Computed values

Q: What does r2SCAN+rVV10 give for wurtzite GaN alloyed with Ca and Sn at 25% and 25% of the cation sites, respectively (zero external stress, random alloy modelled by one Ga$_{24}$Ca$_{12}$Sn$_{12}$N$_{48}$ SQS) (remark: this method missed its lab check; the gap is narrow, which makes responses unsure)?
A: The high-frequency relative permittivity ε$_{∞}$ perpendicular to c is 6.30 and the ε$_{zz}$^∞ (z ∥ c) is 6.55.

Q: What does RPBE on r2SCAN geometries give for dissolved Pt in TiSi2 in Fddd (rich limits set by the pure elements or spontaneous vacancies, ignoring other compounds) (remark: the same calculation in r2SCAN missed its lab check; this route is in doubt)?
A: The activation energy for Si-vacancy-mediated diffusion at equilibrium under Ti-rich conditions, referenced to the most stable site is 1.80 eV and the Q (V_Si mechanism, equilibrium, Si-rich, from the most stable site) is 3.56 eV.